First-principles data

Within r²SCAN, Ni3Cu4Zn (space group C2/m) is found to have a density ρ of 9.20 g cm⁻³, an E_hull (compound itself excluded from the hull) of 39 meV/atom, an atomisation energy per atom of 3.90 eV per atom and a total DOS at the Fermi energy of 0.55 per eV per atom. When CaAs3 (P-1) is measured, the density is 4.78 g/cm³ (CaP3 type, X-ray density, X-ray diffraction). Within r²SCAN, CaAs3 (space group P-1, #2) is found to have a density ρ of 4.69 g cm⁻³, an E_hull (compound itself excluded from the hull) of -27 meV/atom, an atomisation energy per atom of 3.35 eV per atom and a total DOS at the Fermi energy of 0.02 per eV per atom. HgCaO2 (space group R-3m, #166) was studied in r²SCAN, where its density ρ equals 6.56 g cm⁻³, its E_hull (compound itself excluded from the hull) equals -110 meV/atom and its atomisation energy per atom equals 3.98 eV per atom. NaCu2O2 (space group Pnma) was studied in r²SCAN+rVV10, where its density ρ equals 5.24 g cm⁻³, its E_hull (compound itself excluded from the hull) equals -41 meV/atom and its atomisation energy per atom equals 4.04 eV per atom. Within r²SCAN+rVV10, Ti4YCa3O12 (space group Im-3m, #229) is found to have a density ρ of 4.32 g cm⁻³, an E_hull (compound itself excluded from the hull) of 107 meV/atom, an atomisation energy per atom of 6.69 eV per atom and a total DOS at the Fermi energy of 0.20 per eV per atom. Within rev-vdW-DF2, SnZrSe4 (space group P2/m, #10) is found to have a density ρ of 5.62 g cm⁻³, an E_hull (compound itself excluded from the hull) of 90 meV/atom and a total DOS at the Fermi energy of 0.28 per eV per atom. Ni4Pr3Si4 (space group Immm, #71) was studied in revTPSS, where its density ρ equals 6.64 g cm⁻³ and its total DOS at the Fermi energy equals 0.81 per eV per atom. Within r²SCAN, Ba2Ag2Te3 (space group C2/m) is found to have a density ρ of 6.11 g cm⁻³, an E_hull (compound itself excluded from the hull) of 33 meV/atom and an atomisation energy per atom of 3.61 eV per atom.